Calculated properties

At the DFT-r2SCAN level, Y_{Sr} in tetragonal SrAuIn2Ge (space group #107) (substituted fraction x = 1/5) shows a density of states N(E) averaged over approximately EF ± 0.4 eV of 0.289 states/eV per atom.
At the WC level, trigonal Ca3Pd9B2Sn (space group #164) shows a density of states N(E) averaged over approximately EF ± 0.4 eV of 0.333 states/eV per atom.
At the optB88-vdW level, In_{Zn} (8-fold site) in cubic Ru9Zn7Sb8 (space group #225) (substituted fraction x = 1/7) shows a density of states N(E) averaged over approximately EF ± 0.4 eV of 0.496 states/eV per atom.
At the DFT-HSE06 level, Zr5InPb3 (space group P63/mcm) shows a density of states N(E) averaged over approximately EF ± 0.4 eV of 0.515 states/eV per atom.
According to DFT (LDA), Ag_{Ni} (site 4 of 5) in rhombohedral CoPd2Ni5 (space group #160) (Ag doping level: 20%) has a density of states N(E) averaged over approximately EF ± 0.4 eV of 1.380 states/eV per atom, a spin polarization near the Fermi level of -55.46 %, a M_tot per cell of 4.569 μ_B and a largest atomic spin magnetic moment of 1.742 μ_B.
According to DFT-PBEsol, a neutral Cu vacancy in Y3CuO (space group Cmcm) (30-atom cell) has a density of states N(E) averaged over approximately EF ± 0.4 eV of 0.812 states/eV per atom.
At the DFT-HSE06 level, monoclinic AlNb2W5 (space group #6) shows a density of states N(E) averaged over approximately EF ± 0.4 eV of 0.484 states/eV per atom.
At the DFT (LDA) level, Mo_{Zr} in monoclinic ZrTiTe4 (space group #10) (substituted fraction x = 1/4) shows a density of states N(E) averaged over approximately EF ± 0.4 eV of 0.542 states/eV per atom, a spin polarization near the Fermi level of 2.99 %, a M_tot per cell of 1.576 μ_B and a largest atomic spin magnetic moment of 1.038 μ_B.
At the DFT (LDA) level, trigonal Ir2BiO6 (space group #162) (remark: not the ground state) shows a density of states N(E) averaged over approximately EF ± 0.4 eV of 0.669 states/eV per atom, a spin polarization near the Fermi level of -10.26 % and a largest atomic spin magnetic moment of 0.540 μ_B.
According to DFT-HSE06, tetragonal CaLaAg4Si4 (space group #123) has a density of states N(E) averaged over approximately EF ± 0.4 eV of 0.225 states/eV per atom.
At the HISS level, Mn_{V} in B2 VRu (space group #221) (Mn doping level: 25%) (remark: doubtful: the cells may be in different spin or electronic states, so their differences needn't come from the stated change) shows a density of states N(E) averaged over approximately EF ± 0.4 eV of 0.408 states/eV per atom.
According to DFT-PBEsol, W substituting for Ti (6-fold site) in Ti10CuSb5 (space group C2) (1 in 20) has a density of states N(E) averaged over approximately EF ± 0.4 eV of 0.927 states/eV per atom.